First-principles data

With HSE06, we obtain for Bi incorporated on the Sb sublattice in CaPtSb (space group Pnma) (on 1 of 8 sublattice sites) a substitution energy E_sub of 0.63 eV.
With rev-vdW-DF2, we obtain for Si incorporated on the Ge sublattice (5-fold site) in LaRuGe3 (space group I4mm) (on 1 of 15 sublattice sites) (remark: doubtful: it includes the strain energy of another functional's geometry) a substitution energy E_sub of -0.02 eV.
Calculations on MgWRh2 (space group P4/mmm) with r2SCAN+SOC yield a formation energy from the elements of -0.32 eV atom⁻¹.
Calculations on the (11-20) surface of AuSb (space group R-3m) (8.2 Å film) with PBEsol yield a calculated energy band gap of 0.00 eV.
With r2SCAN, we obtain for the (0001) facet of PtNi2Cu3 (space group R-3m) (slab thickness = 6.3 Å) (remark: doubtful) a DOS spin polarization near E_F of -48.92 %.
With EV93, we obtain for In3AlP2Sb2 (space group Cmm2) a calculated widest gap in the density of states around E_F of 0.537 eV and a calculated electronic gap between occupied and empty levels of 0.537 eV.
With r2SCAN, we obtain for Na incorporated on the Gd sublattice in M-type gadolinium tantalate (on 1 of 4 sublattice sites) a calculated widest gap in the density of states around E_F of 3.522 eV and a calculated electronic gap between occupied and empty levels of 0.000 eV.
Calculations on Pt incorporated on the In sublattice in yttrium indium oxide (YInO3) (space group P6_3cm) (on 1 of 6 sublattice sites) with PBEsol yield a substitution energy E_sub of 4.22 eV.